HSE06 hybrid DFT gives the (100) surface of Au2Cu (space group Pnma) (slab thickness = 8.3 Å) a computed band gap of 0.00 eV.
HSE06 hybrid DFT gives a (001) film of Ca4PtAu (about 11 Å thick (on the ordered crystal's own axes), with Eu for the outermost Ca) a WF of 2.77 eV.
N12 gives Mn substituting for Ti (12-fold site) in Ti5Te4 (space group I4/m) (10% Mn) a DOS within ~0.4 eV of EF of 0.782 states/eV per atom, a near-EF spin polarization of 5.90 % and a largest atomic spin magnetic moment of 2.131 μ_B.
r2SCAN meta-GGA predicts that Pt6Zn2PbSb3 (space group Pm) has an atomic volume of 19.5 Å^3/atom.
DD-r²SCANH gives a Ta atom occupying a Ti lattice site (Ta_Ti) (site 3 of 3) in Na2Ti3O7-type Li2Ti3O7 (1 of 12 replaced) (remark: doubtful) a net spin magnetization integrated over the cell of 0.000 μ_B and a largest atomic spin magnetic moment of 0.259 μ_B.
TASK gives the (100) surface of BaPt2Ga2 (space group P4/nmm) (8.9 Å film) a DOS within ~0.2 eV of EF of 0.388 states/eV per atom.
DFT-LDA gives the neutral Ca vacancy (V_Ca) in Ca2Pd3AgSb4 (space group P-4m2) (30-atom supercell, referenced to the pure elements) (remark: doubtful: it includes the strain energy of another functional's geometry) an energy of formation of 3.72 eV.
HSE06 hybrid DFT predicts that Ti substituting for Ta in AlB2-type TaB2 (space group P6/mmm) (1 in 8) (remark: doubtful: it includes the strain energy of another functional's geometry) has an energy of substitution of -1.57 eV.